Computed values

Crystal; Space group; System; Theory; Result
WMoO4; C2/m; Sb substituting for Mo, 1 in 6; r²SCAN; "unit-cell parameter a 14.96 Å; b lattice parameter 2.870 Å; cell parameter along the c axis 10.49 Å; average distance from the impurity site to the 6 nearest atoms 2.230 Å; change in average atomic volume 6.321 %"
β′-MoO3; -; cobalt replacing molybdenum (CoMo) (site 1 of 2), 1 of 8 replaced; r²SCAN; "unit-cell parameter a 7.385 Å; b lattice parameter 7.323 Å; cell parameter along the c axis 10.60 Å; average distance from the impurity site to the 6 nearest atoms 1.882 Å; change in average atomic volume -4.073 %"
WMo3; Fm-3m; manganese replacing molybdenum (MnMo) (next to 8 Mo), 1 of 24 replaced; r²SCAN; "unit-cell parameter a 6.300 Å; average distance from the impurity site to the 8 nearest atoms 2.742 Å"
MgCd5ZnTe7; R3m; selenium replacing tellurium (SeTe) (site 5 of 7), 1 of 21 replaced; r²SCAN; "unit-cell parameter a 4.566 Å; cell parameter along the c axis 78.45 Å; average distance from the impurity site to the 4 nearest atoms 2.665 Å; change in average atomic volume -0.996 %"